PBEsol run on NiSn (space group Pnma), (110) surface, 9.6 Å film finished: work function Φ = 4.45 eV
PBE+D3(BJ) run on NbWS4 (space group P-6m2), neutral W vacancy, 24-atom cell, from the pure elements finished: defect formation energy = 6.32 eV